Computed values

| Formula | Symmetry | Theory | Energy of formation [eV per atom] |
|---|---|---|---|
| TlSbTeO₆ | No. 149 | HSE06 | -1.11 |